formula	symmetry	system	theory	remark	result	experiment
rutile germanium(IV) oxide	P4₂/mnm, #136	Ni replacing Ge (NiGe), ground-state configuration in each charge state	DFT-r2SCAN	not checked against measurements	(2-/-) double acceptor level above the valence band 1.77 eV; pressure derivative of the (-1/-2) level position above the valence-band maximum 24 meV/GPa; ∂(E_CBM − ε(-1/-2))/∂P 27 meV/GPa	-
HF₂⁻ attack on an In(OH)F(H₂O)-OIn(OH)₂(H₂O) cluster representing In₂O₃ with In–O bond rupture in aqueous medium	-	extra explicit waters: 3, etchant: 1 M, path: new group binds to the metal first	r²SCAN-D4/SMD//B3LYP-D4	this method missed its lab check; the change with temperature is unreliable; rough, as its top isn't a saddle; the metal has fewer neighbors than in many solids, so may react far more easily than its film; the metal may hold too few waters; ωB97M-V's barriers on metals are below measured ones; forms with a further bridge, which can be much lower, were left out	log10 of the per-bond transition state theory rate in s⁻¹ at 80 °C in 1 M etchant 7.1	-
F atom transfer from adsorbed Al(CH₃)F to the Al-terminated Al₃Ta(110) surface, leaving Al(CH₃)*	-	-	harmonic transition-state theory on r²SCAN+rVV10//rev-vdW-DF2	the same calculation in rev-vdW-DF2 missed its lab check on barriers	log₁₀ of the forward rate constant k_f (s⁻¹) at 200 °C 5.6; log₁₀ of the forward rate constant k_f (s⁻¹) at 300 °C 7.0; log₁₀ of the forward rate constant k_f (s⁻¹) at 400 °C 8.1; log10 k_b (s⁻¹ per site, unit coverages) at 300 °C 13.1	-
gas-phase reaction Hf(MeCp)H3 → Hf(MeCp)H2 + H	-	-	a collision-limit estimate on PBE0-D3(BJ)	not checked against measurements	maximum possible log10 k∞ at 200 °C, k∞ in s⁻¹ -17.8; maximum possible log10 k∞ at 300 °C, k∞ in s⁻¹ -11.7; maximum possible log10 k∞ at 400 °C, k∞ in s⁻¹ -7.3	-
a-SiO₂ with OH:Si = 1:6 (Si₃₆O₇₅H₆ cell)	-	reaction Si-OH + HF → Si-F + H2O of one molecule with one Si-OH bond, for cleavage of one typical Si–O bond of length 1.61 Å, Si center bound to 4 O, departing O bound to 1 H and 1 Si, Si–O–H angle 119°	r²SCAN+rVV10	the glass is a bond-switching model	ZPVE contribution to the reactant-complex energy (w.r.t. the infinitely separated molecule and glass) 0.08 eV; reaction zero-point correction ΔZPE (vs. free gas and empty glass, by-product outgassed) 0.01 eV	-
diplatinum silicide	I4/mmm, #139	interstitial Pt (Ptᵢ)	PBEsol + transition-state theory with r²SCAN vibrations	the same calculation in r2SCAN missed its lab check on diffusion in compounds	log10 of the defect diffusion coefficient along the c axis in cm²/s at 300 °C -9.7	-
the aqueous cleavage of the P-O bond of PO(OH)2-OPO(OH)2 (a cluster model of phosphosilicate glass) by HF	-	3 further explicit waters, etchant at 1 mol/L, associative path	LC-ωPBE-D3(BJ)/SMD//B3LYP-D4	this method missed its lab check; in ωB97M-V/SMD it lies below a neighboring minimum, so is no barrier from that side	Gibbs energy ΔG of transition state 2 (transfer of hydrogen) relative to the infinitely separated reactants at 25 °C 29.5 kJ/mol	-
second transition state in the aqueous cleavage of the Si-Br bond of Si(SiH3)3-Br (a cluster model of silicon after a halogen's etch) by water	-	3 further explicit waters, in pure water, associative path; at this point: Si-Br breaks and H transfer	ωB97M-V/SMD//B3LYP-D4	-	Wiberg bond index of the Si–Br bond to the leaving group 0.17; central Si atomic charge (IAO) 0.40 e; intrinsic atomic orbital (IAO) charge of the departing bromine -0.74 e	-
diamond-structure Si (Fd-3m) in which Sn replaces 1.56% of the atoms (N_Sn = 7.7×10²⁰ cm⁻³)	-	neutral dopants on a regular lattice, r2SCAN cell of the dopant-free crystal, SOC off	HSE06 on r²SCAN geometries	not checked against measurements	folding-corrected conduction band slope dE/dk relative to the undoped band's, at the energy one electron per dopant would fill up to 1; spectral weight of the unfolded conduction band at the level corresponding to one electron per dopant 98 %; Sn character of the conduction band at the Fermi level corresponding to one electron per dopant 2.1 %; projected weight of the undoped conduction band on the atom to be replaced, at the level one electron per dopant would reach 1.6 %	-
unimolecular decomposition of GaOF(g) to GaO(g) and F(g)	-	-	r²SCAN-D4//ωB97X-D3(BJ)	not checked against measurements	BDE at 0 K 4.63 eV	-
Si₃Ge (space group P-4m2) in which Bi replaces 2.08% of the Si atoms (7.5×10²⁰ cm⁻³)	-	ordered alloy, periodic array of neutral dopants, site beside 2 Si and 2 Ge, at the undoped r2SCAN lattice, site symmetry mm2	DFT-r2SCAN	not checked against measurements; another form is close in energy, and other methods may prefer it	spin-orbit correction to the Fermi energy measured from the conduction band minimum of the undoped host with rigid bands at the same electron density 0.000 eV	-
gaseous ZrCl(OiPr)3	-	-	PBE0-D3(BJ)	-	interatomic distance between the central zirconium atom and the chlorine atom of the ligand 2.398 angstrom; interatomic distance between the central zirconium atom and the oxygen atom of the ligand 1.906 angstrom; IAO atomic charge at the Zr center 1.51 e; QTAIM atomic charge q(Zr) at the central atom 2.58 e	-
fragmentation Ta(HCl)(NH)Cl₃(a) → Ta(NH)Cl₃(a) + HCl(a) on (101̄1)-oriented ε-TaN with nitrogen termination	-	-	harmonic transition-state theory on RPBE//rev-vdW-DF2	a reactant or product has no intact minimum	log₁₀ of the forward rate constant k_f (s⁻¹) at 200 °C 13.0; log₁₀ of the forward rate constant k_f (s⁻¹) at 300 °C 13.1; log₁₀ of the forward rate constant k_f (s⁻¹) at 400 °C 13.1	-
the gas-phase abstraction HfCl4 + CH3 → HfCl3 + CH3Cl	-	-	r²SCAN-D4//ωB97X-D3(BJ)	the same calculation in ωB97M-V missed its lab check on transition metals' reaction enthalpies; strong spin-orbit coupling is left out	ΔH_rxn at 298 K 162.7 kJ/mol	-
cobalt metal	Fm3̄m, #225	F–vacancy complex, ferromagnetic state, 9-fold Co-coordinated F, including the cost of creating the vacancy, HF as F source and H₂ as by-product	RPBE	not checked against measurements	energy of solution ΔE_sol (ZPE not included) 3.48 eV; dissolution energy including zero-point vibrational energy 3.40 eV	-
first intermediate in the aqueous cleavage of the Si-O bond of Si(OH)2-O in the ring Si(OH)2O(Si(OH)2O)3 (a cluster model of SiO2) by HF2⁻	-	3 further explicit waters, etchant at 1 mol/L, associative path; at this point: adduct	B3LYP-D4/C-PCM	-	Si-O bond distance (bond to the leaving group) 1.647 angstrom; Si–F bond distance (new bond) 1.734 angstrom; angle between the newly formed bond and the leaving-group bond 92 degrees	-
diamond-cubic Ge	Fd-3m	Mg on Ge's site	r²SCAN with HSE06 band edges	an unsure finite-size correction; spin-orbit coupling matters here, and is left out; may be too deep; a charge may not be stable; only probably shallow; this method missed its lab check	acceptor ionization energy (-/0) 0.14 eV; (-/0) acceptor level below the conduction band 0.62 eV	Ge (Fd-3m): defect level above the valence band 35.83 meV (for Mg, neutral acceptor, ground state, derived from excitation line positions, infrared excitation spectrum)
bare Ru(0001)	-	reaction Ru(tmm)(CO)3 → Ru(tmm)(CO)2* + CO* (Ru(tmm)(CO)3 = tricarbonyl(trimethylenemethane)ruthenium) at a full inhibitor layer of pyridine (bound by pyridine → pyridine*; 2.5 per nm²), 1.57 nm² cell	optB88-vdW//r²SCAN+rVV10	not checked against measurements; the inhibitors move aside, over an unknown barrier	adsorbed-product state energy with respect to the isolated reactants -0.79 eV	-
AlIn₃As₄	P4̄3m, #215	interstitial Na atom (Naᵢ), ordered compound, μ_i set to the pure elements	DFT-HSE06	a lower state may be missing; not checked against measurements	midgap formation energy -0.12 eV; equilibrium charge state for a mid-gap Fermi level 1 e; charge-state +1 formation energy (E_F at the VB maximum) -0.64 eV	-
clean Si(100)-p(2×2) surface with buckled dimers	-	etch step XeF2(g) → 2 F (each on 1 Si) + Xe (near the surface, with no covalent bond to it) (XeF2 breaking its Xe-F bond), 1.18 nm² supercell	r²SCAN+rVV10	-	ZPE correction to the reaction energy (separated reactants → product) 0.04 eV	-
gas-phase reaction SeCl(SMe) → SeCl + SMe	-	-	a collision-limit estimate on ωB97M-V//PBE0-D3(BJ)	not checked against measurements	maximum possible log10 k∞ at 200 °C, k∞ in s⁻¹ -8.4; maximum possible log10 k∞ at 300 °C, k∞ in s⁻¹ -3.9; maximum possible log10 k∞ at 400 °C, k∞ in s⁻¹ -0.8	-
non-crystalline SiO₂ carrying 4.1 OH per nm² of surface	-	surface O atom (bonded to Si, and to Si of the adsorbate; 0.4 Å below the adsorbate-free surface's top heavy atom) beside the adsorbed product of the step O-H* + SiMe3(OEt) → O-SiMe2(OEt)* + CH4, adsorbate coverage of 0.69 per nm²	PBEsol ΔSCF on r²SCAN+rVV10 geometries	its lab check passed, but had no case like this; one small patch, and a learned potential made the glass; the surface is metastable, as it has a lower form; the product may have lower forms	O 1s BE (vs. E_vac of the adsorbate-free surface, one-point calibration to experiment) 537.77 eV; O 1s chemical shift referenced to the substrate's own O 1s line -0.39 eV	-
H interstitial in amorphous Ga-Zn-O (Ga:Zn = 1:5)	-	Fermi level at the conduction band edge, relative to ½H₂	HSE06 (relaxed in HSE06)	a learned potential made the glass; not checked against measurements; some of its traps are shallow in r2SCAN, and may ionise in a larger cell	formation energy spread (1σ) over sites at charge -1 0.28 eV	-
the Si adatom on Si-terminated MnP-type IrSi(011)	-	ideal cut, lowest-energy termination	DFT-PBEsol	the same calculation in r2SCAN missed its lab check on pure metals' adatoms; the perfect crystal would probably distort at 0 K; the crystal distorts easily, so it may depend on the cell; may not be converged with the cell's size	effective diffusion barrier along [100], formation energy plus migration barrier, stoichiometric crystal at 300 °C 2.18 eV; activation energy for diffusion perpendicular to [100] (formation + migration), stoichiometric crystal at 300 °C 1.25 eV	-